- NaSr₂InI₂Br₄ (P1, #1), pressurized to 0.5 GPa: BEEF-vdW theoretical band gap 3.44 eV